DFT results

PtHg4 (Im-3m, #229) by PBE → electronic DOS in a window of about ±0.4 eV centered on the Fermi energy 0.198 states/eV per atom
HfZrCN (R3m, #160), neutral He at an interstitial site, supercell size: 28 atoms by PBEsol → electronic DOS in a window of about ±0.4 eV centered on the Fermi energy 0.238 states/eV per atom
molybdenum mononitride (MoN) (P6_3/mmc, #194) by LDA → electronic DOS in a window of about ±0.4 eV centered on the Fermi energy 0.403 states/eV per atom
NbTiO4 (Cmmm) by PBE (remark: doubtful: the average over energy may be far from the value at the Fermi level itself, and can even change the other way) → electronic DOS in a window of about ±0.4 eV centered on the Fermi energy 0.467 states/eV per atom
CoCuAl2 (Cmmm, #65) by LDA (remark: doubtful) → electronic DOS in a window of about ±0.4 eV centered on the Fermi energy 0.605 states/eV per atom
TaWS2Se2 (P3m1, #156), Bi replacing Ta (next to 3 S and 3 Se), 1 out of 6 by r²SCAN+rVV10 → electronic DOS in a window of about ±0.4 eV centered on the Fermi energy 0.290 states/eV per atom
cobalt(II) selenide (CoSe) (P-3m1, #164) by LDA → electronic DOS in a window of about ±0.4 eV centered on the Fermi energy 0.946 states/eV per atom
Ta2MoReS8 (Cm, #8) by r²SCAN+rVV10 (remark: doubtful) → electronic DOS in a window of about ±0.4 eV centered on the Fermi energy 0.236 states/eV per atom